Simulation summary

According to r2SCAN+U, Cs2Cu2P6O18·8H2O (P-1) has an onset of opposite-spin states below the top of the valence band of 0.18 eV and an onset of opposite-spin states above the bottom of the conduction band of 2.73 eV.
According to r2SCAN shifted to the HSE06 gap, tetragonal Ti2Pt2AlSb (I-42d) has a calculated onset energy in excess of the band gap E_g of 0.25 eV, a threshold energy for direct absorption of 10 per micrometer of 2.01 eV, a linear absorption coefficient (direct transitions, 589 nm) of 14 per μm and an ideal solar cell efficiency η (thickness L = 0.5 μm, direct absorption) of 23.1 %.